WC gives a neutral In vacancy in InGa2AlAs4 (I-4) (40-atom cell) a theoretical largest E_g near the Fermi energy of 0.633 eV and a theoretical E_LUMO − E_HOMO of 0.000 eV. HSE06 hybrid DFT gives Zn substituting for Cd (next to 3 O) in Cd3O2S (Cc) (1 in 18) a theoretical largest E_g near the Fermi energy of 1.181 eV and a theoretical E_LUMO − E_HOMO of 1.181 eV.